r2SCAN gives the recoil ejection of O from the surface of α-quartz SiO2(0001) with 9.7 geminal silanols per nm² (kick along the outward normal to the O atom, which has 2 O-Si bonds to the surface and lies 1.51 Å below the highest atom, 1.44 nm² cell at 0 K) a mean length of its O-Si bonds to the surface (before the kick) of 1.62 Å, a Bader effective charge of the struck oxygen atom before momentum transfer of -1.62 e and a mean partial charge from Bader analysis on the silicon attached to it before momentum transfer of 3.23 e.